Simulation summary

Compound & Symmetry & Theory & Remark & Magnetic moment [μ_B/atom] \\
\hline
Nd$_4$GeSe$_3$ & I4/mmm & r²SCAN+rVV10 & 4f moments left out & 0.0 \\
Tl$_6$SnBr$_8$ & Fm-3m & r²SCAN+rVV10 & - & 0.0 \\